Simulation summary

| formula | symmetry | theory | remark | formation energy from the elements [eV/atom] |
|---|---|---|---|---|
| Mg2GeO4 | Pbam, #55 | HSE06 | - | -2.34 |
| Sc2NiIn2Sn4 | Cmmm, #65 | LDA | doubtful: it includes the strain energy of another functional's geometry | -0.38 |